Calculated properties

At the r²SCAN+rVV10 level, CaCu5-type Ni₅La shows a spin moment per Ni atom of 0.49 μB.